First-principles data

cesium rubidium magnesium bromide (Cs3RbMg2Br8) (No. 164) by r²SCAN with spin–orbit coupling => valence-band spin-splitting energy 0.00 meV, valence-band spin-splitting coefficient α 0.00 eV Å, conduction-electron spin splitting 0.00 meV, linear spin-splitting coefficient of the conduction band 0.00 eV Å
strontium indium gallium telluride (Sr2InGaTe5) (No. 36) by r²SCAN with spin–orbit coupling => valence-band spin-splitting energy 0.00 meV, conduction-electron spin splitting 22 meV, linear spin-splitting coefficient of the conduction band 0.72 eV Å
C10H16N4O2 (No. 2) by r²SCAN with spin–orbit coupling => valence-band spin-splitting energy 0.00 meV, valence-band spin-splitting coefficient α 0.00 eV Å, conduction-electron spin splitting 0.00 meV, linear spin-splitting coefficient of the conduction band 0.00 eV Å
strontium silver tin bromide (SrAg2SnBr6) (No. 148) by r²SCAN with spin–orbit coupling => valence-band spin-splitting energy 0.00 meV, valence-band spin-splitting coefficient α 0.00 eV Å, conduction-electron spin splitting 0.00 meV, linear spin-splitting coefficient of the conduction band 0.00 eV Å
Ca3ScRhO6 (R-3c) by r²SCAN with spin–orbit coupling => valence-band spin-splitting energy 0.00 meV, valence-band spin-splitting coefficient α 0.00 eV Å, conduction-electron spin splitting 0.00 meV, linear spin-splitting coefficient of the conduction band 0.00 eV Å
Rb2ScSi4O10F (No. 11) by r²SCAN with spin–orbit coupling => valence-band spin-splitting energy 0.00 meV, valence-band spin-splitting coefficient α 0.00 eV Å, conduction-electron spin splitting 0.00 meV, linear spin-splitting coefficient of the conduction band 0.00 eV Å
CsKSn2Bi2 (P3m1) by r²SCAN with spin–orbit coupling => valence-band spin-splitting energy 150 meV, conduction-electron spin splitting 14 meV, linear spin-splitting coefficient of the conduction band 0.18 eV Å
Na2HF (R-3m) by r²SCAN with spin–orbit coupling => valence-band spin-splitting energy 0.00 meV, valence-band spin-splitting coefficient α 0.00 eV Å, conduction-electron spin splitting 0.00 meV, linear spin-splitting coefficient of the conduction band 0.00 eV Å
C8H12N2O3 (No. 4) by r²SCAN with spin–orbit coupling => valence-band spin-splitting energy 0.00 meV, conduction-electron spin splitting 0.00 meV
CaPO3 (No. 14) by r²SCAN with spin–orbit coupling => valence-band spin-splitting energy 0.00 meV, valence-band spin-splitting coefficient α 0.00 eV Å, conduction-electron spin splitting 0.00 meV, linear spin-splitting coefficient of the conduction band 0.00 eV Å
Rb3AuTe2 (R-3c) by r²SCAN with spin–orbit coupling => valence-band spin-splitting energy 0.00 meV, valence-band spin-splitting coefficient α 0.00 eV Å, conduction-electron spin splitting 0.00 meV, linear spin-splitting coefficient of the conduction band 0.00 eV Å
calcium copper scandium telluride (CaCuScTe3) (No. 11) by r²SCAN with spin–orbit coupling => valence-band spin-splitting energy 0.00 meV, valence-band spin-splitting coefficient α 0.00 eV Å, conduction-electron spin splitting 0.00 meV, linear spin-splitting coefficient of the conduction band 0.00 eV Å
iodine monochloride (No. 14) by r²SCAN with spin–orbit coupling => valence-band spin-splitting energy 0.00 meV, valence-band spin-splitting coefficient α 0.00 eV Å, conduction-electron spin splitting 0.00 meV, linear spin-splitting coefficient of the conduction band 0.00 eV Å
CsAg2IBr2 (No. 11) by r²SCAN with spin–orbit coupling => valence-band spin-splitting energy 0.00 meV, valence-band spin-splitting coefficient α 0.00 eV Å, conduction-electron spin splitting 0.00 meV, linear spin-splitting coefficient of the conduction band 0.00 eV Å
rubidium indium phosphide (Rb6InP3) (No. 1) by r²SCAN with spin–orbit coupling => valence-band spin-splitting energy 0.00 meV, conduction-electron spin splitting 0.00 meV
potassium sodium neptunium oxide (K3NaNp2O9) (No. 164) by r²SCAN with spin–orbit coupling => valence-band spin-splitting energy 0.00 meV, valence-band spin-splitting coefficient α 0.00 eV Å, conduction-electron spin splitting 0.00 meV, linear spin-splitting coefficient of the conduction band 0.00 eV Å
K2AlCl4F (No. 123) by r²SCAN with spin–orbit coupling => valence-band spin-splitting energy 0.00 meV, valence-band spin-splitting coefficient α 0.00 eV Å, conduction-electron spin splitting 0.00 meV, linear spin-splitting coefficient of the conduction band 0.00 eV Å
silver palladium gold oxide (AgPdAuO4) (No. 74) by r²SCAN with spin–orbit coupling => valence-band spin-splitting energy 0.00 meV, valence-band spin-splitting coefficient α 0.00 eV Å, conduction-electron spin splitting 0.00 meV, linear spin-splitting coefficient of the conduction band 0.00 eV Å
cesium rubidium silver fluoride (Cs4Rb3AgF8) (No. 12) by r²SCAN with spin–orbit coupling => valence-band spin-splitting energy 0.00 meV, valence-band spin-splitting coefficient α 0.00 eV Å, conduction-electron spin splitting 0.00 meV, linear spin-splitting coefficient of the conduction band 0.00 eV Å
C16H10N4 (No. 5) by r²SCAN with spin–orbit coupling => valence-band spin-splitting energy 0.00 meV, conduction-electron spin splitting 0.00 meV
KGa(SeO3)2 (Pnma) by r²SCAN with spin–orbit coupling => valence-band spin-splitting energy 0.00 meV, valence-band spin-splitting coefficient α 0.00 eV Å, conduction-electron spin splitting 0.00 meV, linear spin-splitting coefficient of the conduction band 0.00 eV Å
YBi2O4Cl (No. 123) by r²SCAN with spin–orbit coupling => valence-band spin-splitting energy 0.00 meV, valence-band spin-splitting coefficient α 0.00 eV Å, conduction-electron spin splitting 0.00 meV, linear spin-splitting coefficient of the conduction band 0.00 eV Å
NbS2BrCl (P-1) by r²SCAN with spin–orbit coupling => valence-band spin-splitting energy 0.00 meV, valence-band spin-splitting coefficient α 0.00 eV Å, conduction-electron spin splitting 0.00 meV, linear spin-splitting coefficient of the conduction band 0.00 eV Å
potassium sodium arsenide (K2NaAs) (No. 194) by r²SCAN with spin–orbit coupling => valence-band spin-splitting energy 0.00 meV, valence-band spin-splitting coefficient α 0.00 eV Å, conduction-electron spin splitting 0.00 meV, linear spin-splitting coefficient of the conduction band 0.00 eV Å